Computed values

Q: What does r2SCAN and r2SCAN+rVV10 give for KNaTe (Pnma)?
A: The static dielectric constant ε0 is 7.7.

Task: estimate the r2SCAN result for Tb3ONSe2 (C2/m, no. 12).
Answer: static dielectric constant ε0 15.0

Task: estimate the r2SCAN and r2SCAN+rVV10 result for CaInBr3 (Cmcm, no. 63).
Answer: static dielectric constant ε0 18.1

Task: estimate the r2SCAN result for CoAsS (Pca21).
Answer: static dielectric constant ε0 22.6

Task: estimate the r2SCAN result for trigonal YOF.
Answer: static dielectric constant ε0 12.3

Task: estimate the r2SCAN and r2SCAN+rVV10 result for Hg(IO3)2 (P21).
Answer: static dielectric constant ε0 13.9

Q: What does r2SCAN+U and HSE06 give for distorted infinite-layer CaFeO2?
A: The static dielectric constant ε0 is 12.6.

Q: What does r2SCAN+U and HSE06 give for Ca2NbVO6 (P-1, no. 2)?
A: The static dielectric constant ε0 is 33.9.

Q: What does r2SCAN give for Na3BiMg2O6 (C2/m, no. 12)?
A: The static dielectric constant ε0 is 8.8.

Task: estimate the r2SCAN and r2SCAN+rVV10 result for Rb2CuCl3 (Pnma, no. 62).
Answer: static dielectric constant ε0 5.3

Task: estimate the r2SCAN result for BaZn2Ti2O7 (Imm2, no. 44).
Answer: static dielectric constant ε0 22.4

Q: What does r2SCAN+U and HSE06 give for MnTeO3 (Pnma, no. 62)?
A: The static dielectric constant ε0 is 17.0.

Q: What does r2SCAN and HSE06 give for Ba2CuIrO6 (I4/m, no. 87)?
A: The static dielectric constant ε0 is 25.1.

Task: estimate the r2SCAN result for CaInF3 (R3m, no. 160).
Answer: static dielectric constant ε0 10.7

Task: estimate the r2SCAN and HSE06 result for LiOsF6 (R-3, no. 148).
Answer: static dielectric constant ε0 5.4

Q: What does r2SCAN and r2SCAN+rVV10 give for ZnInAlTeSe3 (P1, no. 1)?
A: The static dielectric constant ε0 is 9.8.